Computed values

scalar-relativistic PBE0 run on an isolated pair of neutral Kr and Lu atoms, lowest electronic state found, relative to the separate atoms (remark: not checked against measurements) finished: interaction potential at an internuclear distance of 3.75 Å = 0.022 eV
scalar-relativistic LDA run on isolated neutral Ba–Lu diatomic system, ΔE = E_pair − ΣE_atom, lowest electronic state identified (remark: not checked against measurements) finished: interaction potential at an internuclear distance of 0.9 Å = 461.4 eV, interaction potential at an internuclear distance of 1 Å = 294.8 eV, interaction potential at an internuclear distance of 1.1 Å = 191.8 eV, interaction potential at an internuclear distance of 1.2 Å = 127.3 eV, interaction potential at an internuclear distance of 1.3 Å = 85.78 eV, interaction potential at an internuclear distance of 1.4 Å = 57.80 eV
scalar-relativistic r2SCAN run on isolated neutral Zn–Hg diatomic system, ΔE = E_pair − ΣE_atom, lowest electronic state identified (remark: not checked against measurements) finished: interaction potential at an internuclear distance of 0.35 Å = 8358.7 eV, interaction potential at an internuclear distance of 0.4 Å = 5718.9 eV, interaction potential at an internuclear distance of 0.45 Å = 4042.0 eV, interaction potential at an internuclear distance of 0.5 Å = 2905.5 eV, interaction potential at an internuclear distance of 0.6 Å = 1528.9 eV, interaction potential at an internuclear distance of 0.7 Å = 850.7 eV
scalar-relativistic r2SCAN run on isolated neutral Ne–Se diatomic system, ΔE = E_pair − ΣE_atom, lowest electronic state identified (remark: not checked against measurements) finished: interaction potential at an internuclear distance of 0.45 Å = 938.6 eV, interaction potential at an internuclear distance of 0.5 Å = 696.1 eV, interaction potential at an internuclear distance of 0.6 Å = 408.2 eV, interaction potential at an internuclear distance of 0.7 Å = 243.8 eV, interaction potential at an internuclear distance of 0.8 Å = 143.9 eV, interaction potential at an internuclear distance of 0.9 Å = 85.44 eV
scalar-relativistic Hartree-Fock run on isolated neutral Kr–Pb diatomic system, ΔE = E_pair − ΣE_atom, lowest electronic state identified (remark: not checked against measurements; lacks spin-orbit coupling, which matters here) finished: interaction potential at an internuclear distance of 1.1 Å = 180.1 eV, interaction potential at an internuclear distance of 1.2 Å = 121.5 eV, interaction potential at an internuclear distance of 1.3 Å = 83.64 eV, interaction potential at an internuclear distance of 1.4 Å = 58.39 eV, interaction potential at an internuclear distance of 1.5 Å = 41.13 eV, interaction potential at an internuclear distance of 1.6 Å = 29.14 eV
scalar-relativistic CCSD(T) run on isolated neutral Ne–Cd diatomic system, ΔE = E_pair − ΣE_atom, lowest electronic state identified (remark: not checked against measurements) finished: interaction potential at an internuclear distance of 3 Å = 0.065 eV
scalar-relativistic r2SCAN run on an isolated pair of neutral Li and Ge atoms, lowest electronic state found, relative to the separate atoms (remark: not checked against measurements) finished: interaction potential at an internuclear distance of 0.7 Å = 78.74 eV, interaction potential at an internuclear distance of 0.8 Å = 48.49 eV, interaction potential at an internuclear distance of 0.9 Å = 31.09 eV, interaction potential at an internuclear distance of 1 Å = 20.70 eV, interaction potential at an internuclear distance of 1.1 Å = 14.17 eV, interaction potential at an internuclear distance of 1.2 Å = 9.868 eV
scalar-relativistic CCSD(T) run on isolated neutral Hg–Tl diatomic system, ΔE = E_pair − ΣE_atom, lowest electronic state identified (remark: not checked against measurements; lacks spin-orbit coupling, which matters here) finished: interaction potential at an internuclear distance of 1.2 Å = 174.9 eV, interaction potential at an internuclear distance of 1.3 Å = 115.9 eV, interaction potential at an internuclear distance of 1.4 Å = 76.52 eV, interaction potential at an internuclear distance of 1.5 Å = 50.78 eV, interaction potential at an internuclear distance of 1.6 Å = 33.34 eV, interaction potential at an internuclear distance of 1.8 Å = 14.28 eV
scalar-relativistic CCSD(T) run on isolated neutral Se–Cs diatomic system, ΔE = E_pair − ΣE_atom, lowest electronic state identified (remark: not checked against measurements) finished: interaction potential at an internuclear distance of 1.3 Å = 74.41 eV, interaction potential at an internuclear distance of 1.4 Å = 51.05 eV, interaction potential at an internuclear distance of 1.5 Å = 34.91 eV, interaction potential at an internuclear distance of 1.6 Å = 23.84 eV, interaction potential at an internuclear distance of 1.8 Å = 10.90 eV, interaction potential at an internuclear distance of 2 Å = 4.303 eV
scalar-relativistic LDA run on an isolated pair of neutral Pb and Bi atoms, lowest electronic state found, relative to the separate atoms (remark: not checked against measurements; lacks spin-orbit coupling, which matters here) finished: interaction potential at an internuclear distance of 1.2 Å = 183.3 eV, interaction potential at an internuclear distance of 1.3 Å = 118.4 eV, interaction potential at an internuclear distance of 1.4 Å = 76.72 eV, interaction potential at an internuclear distance of 1.5 Å = 49.62 eV, interaction potential at an internuclear distance of 1.6 Å = 31.79 eV, interaction potential at an internuclear distance of 1.8 Å = 11.96 eV
scalar-relativistic CCSD(T) run on isolated neutral Be–Nb diatomic system, ΔE = E_pair − ΣE_atom, lowest electronic state identified (remark: not checked against measurements) finished: interaction potential at an internuclear distance of 0.1 Å = 11191.4 eV, interaction potential at an internuclear distance of 0.125 Å = 7714.3 eV, interaction potential at an internuclear distance of 0.15 Å = 5573.5 eV, interaction potential at an internuclear distance of 0.2 Å = 3246.0 eV, interaction potential at an internuclear distance of 0.25 Å = 2108.0 eV, interaction potential at an internuclear distance of 0.3 Å = 1446.9 eV
scalar-relativistic CCSD(T) run on isolated neutral Cu–Cs diatomic system, ΔE = E_pair − ΣE_atom, lowest electronic state identified (remark: not checked against measurements) finished: interaction potential at an internuclear distance of 2.4 Å = -0.893 eV